DFT results

ωB97M-V//ωB97X-D3(BJ) run on the gas-phase abstraction SiH3N(CH3)2 + O → SiH2N(CH3)2 + OH finished: enthalpy of reaction at 298 K = -55.0 kJ mol⁻¹, molar Gibbs energy change on reaction at 100 °C and a pressure of 1 bar = -63.6 kJ mol⁻¹, molar Gibbs energy change on reaction at 200 °C and a pressure of 1 bar = -66.2 kJ mol⁻¹, molar Gibbs energy change on reaction at 300 °C and a pressure of 1 bar = -68.8 kJ mol⁻¹, molar Gibbs energy change on reaction at 400 °C and a pressure of 1 bar = -71.4 kJ mol⁻¹
ωB97M-V//ωB97X-D3(BJ) run on gas-phase reaction of Ti(N(CH3)2)4 with Si2H6 to form Ti(N(CH3)2)3(SiH3) and SiH3N(CH3)2 (remark: not checked against measurements) finished: enthalpy of reaction at 298 K = 26.0 kJ mol⁻¹, molar Gibbs energy change on reaction at 100 °C and a pressure of 1 bar = 20.2 kJ mol⁻¹, molar Gibbs energy change on reaction at 200 °C and a pressure of 1 bar = 18.2 kJ mol⁻¹, molar Gibbs energy change on reaction at 300 °C and a pressure of 1 bar = 16.1 kJ mol⁻¹, molar Gibbs energy change on reaction at 400 °C and a pressure of 1 bar = 14.1 kJ mol⁻¹
CCSD(T)//PBE0-D3(BJ) run on gas-phase reaction SnH3(OMe) → SnH4 + HCHO (remark: not checked against measurements) finished: reaction enthalpy at 298 K = 95.2 kJ mol⁻¹
rev-vdW-DF2//PBE0-D3(BJ) run on the gas-phase reaction Al(N(CH3)2)Cl2 → Al(N(CH3)2)Cl + Cl (remark: not checked against measurements) finished: reaction enthalpy at 298 K = 474.6 kJ mol⁻¹